Computed values

[DFT-PBEsol] tetragonal Ti4CN [I-4m2, no. 119], ε_biax = +1% in the (001) plane, all other strains zero: ⟨dNN⟩ = 2.054 angstrom, shortest Ti–neighbor distance in the first coordination shell = 2.043 angstrom, longest Ti–neighbour distance in the first coordination sphere = 2.105 angstrom
[DFT-PBEsol] cubic ordered Cd0.5Zn0.5Ga2O4 [F-43m, no. 216], in the CdZnIn4O8 lattice: ⟨dNN⟩ = 2.128 angstrom, average nearest-neighbor distance at the 6-coordinate Ga site = 2.120 angstrom
[DFT-PBEsol] monoclinic AlGaO3, under +3.6% shear between [001] and [010]: ⟨dNN⟩ = 1.847 angstrom, shortest Al–neighbor distance in the first coordination shell = 1.856 angstrom, longest Al–neighbour distance in the first coordination sphere = 2.041 angstrom
[DFT-r2SCAN] La-123 (Cu3LaBa2O7), ε_biax = +2% in the (001) plane, all other strains zero: ⟨dNN⟩ = 2.137 angstrom, shortest La–neighbor distance in the first coordination shell = 2.524 angstrom, longest La–neighbour distance in the first coordination sphere = 2.545 angstrom
[DFT-PBEsol] rhombohedral CrAgSeTe [R3m, no. 160], ε_biax = +3% in the (0001) plane, all other strains zero: ⟨dNN⟩ = 2.664 angstrom, shortest Ag–neighbor distance in the first coordination shell = 2.698 angstrom, longest Ag–neighbour distance in the first coordination sphere = 2.929 angstrom
[DFT-PBE] tetragonal ZnO (zinc oxide) [P4_2/mnm, no. 136], ε_biax = +1% in the (001) plane, all other strains zero: ⟨dNN⟩ = 1.984 angstrom, shortest Zn–neighbor distance in the first coordination shell = 1.984 angstrom, longest Zn–neighbour distance in the first coordination sphere = 2.053 angstrom
[DFT-r2SCAN] TaSSe, 2D sheet, in the MoSSe lattice: ⟨dNN⟩ = 2.478 angstrom, z_max − z_min of the atomic positions = 3.300 angstrom, average nearest-neighbor distance at the 6-coordinate Ta site = 2.500 angstrom
[DFT-PBE] SnS (tin sulfide), 2D sheet, in the SnSe lattice: ⟨dNN⟩ = 2.579 angstrom, z_max − z_min of the atomic positions = 2.762 angstrom, average nearest-neighbor distance at the 5-coordinate S site = 2.992 angstrom
[DFT-PBE] trigonal Mn5MgS3Se3 [P3m1, no. 156], in the MgCd5S3Se3 lattice: ⟨dNN⟩ = 2.579 angstrom, average nearest-neighbor distance at the 4-coordinate Mn site = 2.618 angstrom
[DFT-r2SCAN] monoclinic ordered Ge0.125Si0.875C [Pm, no. 6], in the SnSi7C8 lattice: ⟨dNN⟩ = 1.914 angstrom, average nearest-neighbor distance at the 4-coordinate Ge site = 1.975 angstrom
[DFT-PBE] GeSe, sheet, +1.6% uniaxial strain in its plane, at right angles to a shortest lattice vector: ⟨dNN⟩ = 2.565 angstrom, z_max − z_min of the atomic positions = 1.436 angstrom, shortest Se–neighbor distance in the first coordination shell = 2.565 angstrom, longest Se–neighbour distance in the first coordination sphere = 2.582 angstrom, lateral strain ε_lat (in-plane) = -0.307 %
[DFT-PBE] ordered ZrS1.5Se0.5, 2D sheet: ⟨dNN⟩ = 2.586 angstrom, z_max − z_min of the atomic positions = 3.072 angstrom, lattice parameter a = 3.706 angstrom, b = 6.417 angstrom, average nearest-neighbor distance at the 6-coordinate Zr site = 2.604 angstrom